Calculated properties

Compound  Case  Method  Remark  Intensity-weighted harmonic frequency ΣI_iω_i/ΣI_i [cm^-1]
Ir(111), with a quarter layer of O in fcc hollows (2×2)  band of the bend of CH bonded to two C and Ru (mixed with the C-C stretch of CH bonded to two C and Ru; the 4th highest in wavenumber of 6 such; 2 modes per cell) at the reacting site after the step RuCp2 → Ru(C5H5)* + C5H5*, 1.0 nm² cell  PBEsol  such values missed their lab check in r2SCAN+rVV10; the product may have lower forms  986